DFT-r2SCAN predicts that AlCuGeS4 (space group I-4) (T/K = 600) has a 50% quantile of the κL-weighted phonon frequency distribution for a 100 nm grain size of 57 cm⁻¹ and a 90% quantile of the κL-weighted phonon frequency distribution for a 100 nm grain size of 90 cm⁻¹.
DFT-r2SCAN predicts that Al2Zr5C3 (space group R-3m) has a ħω_p,a of 4.2 eV and a c-axis plasma frequency of 1.5 eV.
r2SCAN+U predicts that Bi2FeSnO6 (space group P21/c) (at 300 K) has a phonon frequency below which 50% of the heat is carried of 46 cm⁻¹ and a phonon frequency below which 90% of the heat is carried of 263 cm⁻¹.
DFT-r2SCAN gives Ru4Sr4O11 (space group P1) (T/K = 300) an intragrain lattice thermal conductivity along a for a grain size of 100 nm of 1.6 W/mK, a b-axis lattice thermal conductivity of a single 100 nm grain of 1.7 W/mK and a lattice contribution to the thermal conductivity along c within one grain of size 100 nm of 1.6 W/mK.
DFT-r2SCAN gives Nb2ZnBa3O9 (space group P-3m1) (T/K = 600) an intragrain lattice thermal conductivity along a for a grain size of 100 nm of 2.1 W/mK, a b-axis lattice thermal conductivity of a single 100 nm grain of 2.1 W/mK and a lattice contribution to the thermal conductivity along c within one grain of size 100 nm of 1.8 W/mK.
DFT-HSE06 predicts that Ba2SrB2O6 (space group C2/m) has an electronic contribution to the dielectric constant of 3.06, a real part of the refractive index of 1.75, a birefringence of 0.098, a normal-incidence reflectivity from ε∞ of 0.074 and an electronic dipole polarizability of 15.7 Å³ per formula unit.
r2SCAN+rVV10 predicts that NdKGeS4 (space group P2_1) (remark: 4f levels left out) has a theoretical nonpolar reference bandgap of 2.45 eV.
DFT-r2SCAN predicts that Mg3PtAu2 (space group P4/mmm) has a ρ (I ∥ a) at 300 K of 6.3 micro-ohm cm and a c-axis resistivity at 300 K of 7.7 micro-ohm cm.